DFT results

r2SCAN+rVV10 with HSE06 band edges predicts that cubic AgSbF6(100) contacted by cubic NiMnSb(100) (remark: this method failed a lab check: a barrier's change between two metals on one substrate) has an n-type barrier height of 0.29 eV and a p-type barrier height of 3.05 eV.
r2SCAN with hybrid band edges gives a-Si0.5Sm0.5O1.27N0.32 in contact with GaN (remark: a learned potential made the glass; 4f levels left out) a valence band offset ΔE_v (positive if lower in Si0.5Sm0.5O1.27N0.32) of 0.214 eV.
r2SCAN+rVV10 predicts that SiO2(100) [P41212] with an orthorhombic SrY2O4(001) overlayer has a shortest interfacial contact distance of 1.59 angstrom.
r2SCAN predicts that the 4H-SiC(0001)–Hf2Ga3 interface has an energy per unit interface area of 1.60 J m-2.
r2SCAN gives a-ZrO1.71N0.19 in contact with Si (remark: a learned potential made the glass; this method failed its lab check) a density ρ of the insulating film of 5.186 g/cm3 and an optical permittivity of the dielectric of 4.748.
r2SCAN+rVV10 predicts that C2/c Pd5B2(100) on Pna21 CdP2(100) (remark: this method failed a lab check: work of separation) has a W_sep of 2.16 J m-2.
r2SCAN+rVV10 with HSE06 band edges predicts that trigonal Pr2O3(0001) contacted by hexagonal Ti2AlN(0001) (remark: this method failed a lab check: a barrier's change between two metals on one substrate; 4f levels left out) has an n-type barrier height of 0.72 eV and a p-type barrier height of 4.48 eV.
r2SCAN+rVV10 gives I41/amd MoB(001) on F-43m AlP(110) a shortest interfacial contact distance of 1.99 angstrom and an interfacial dipole shift of 0.28 eV.
r2SCAN+rVV10 predicts that rutile-type RuO2(110) covered by Sr(111) (remark: this method failed its lab check) has a W_sep of 3.35 J m-2, a work of adhesion (lesser of the work of separation and twice the metal surface energy) of 0.86 J m-2 and an equilibrium contact angle of 0 °.
r2SCAN+rVV10 predicts that tetragonal Si3Ge(110) [diamond structure (100)] with a cubic PrMg2(100) overlayer (remark: this method failed a lab check: work of separation) has a W_sep of 2.34 J m-2.
r2SCAN+rVV10 with HSE06 band edges predicts that the orthorhombic As2O5(101)/rhombohedral GaF3(0001) interface has a valence band offset ΔE_v (positive if lower in GaF3) of 2.52 eV and a conduction band offset ΔE_c (positive if lower in GaF3) of -1.46 eV.
r2SCAN+rVV10 with HSE06 band edges gives the orthorhombic LaBO3(101)/hexagonal Na3As(10-11) interface a valence band offset ΔE_v (positive if lower in Na3As) of -3.46 eV and a conduction band offset ΔE_c (positive if lower in Na3As) of 2.56 eV.
r2SCAN+rVV10 with HSE06 band edges predicts that Pnma IrGe(101) on P63mc BeO(10-10) (remark: this method failed a lab check: a barrier's change between two metals on one substrate) has an n-type barrier height of 5.17 eV and a p-type barrier height of 4.43 eV.
r2SCAN+rVV10 predicts that monoclinic Ba3P14(011) with a hexagonal WN(10-10) overlayer has a shortest interfacial contact distance of 2.51 angstrom and an interfacial dipole shift of 0.90 eV.
r2SCAN+rVV10 with HSE06 band edges predicts that monoclinic tungsten trioxide-type WO3(001) covered by TiAl(101) has an n-type barrier height of -0.08 eV.
r2SCAN+rVV10 with HSE06 band edges gives the tetragonal AgInS2(110)/tetragonal CdGeAs2(110) interface (remark: not checked against measurements) a valence band offset ΔE_v (positive if lower in CdGeAs2) of -0.91 eV and a conduction band offset ΔE_c (positive if lower in CdGeAs2) of 0.09 eV.